{"formula": "Ge2Ti2VZr", "sg": "P-4m2", "xc": "WC", "remark": "doubtful: it includes the strain energy of another functional's geometry", "energy of mixing from TiVGe and TiZrGe in the P4/nmm structure [meV/atom]": 33.64}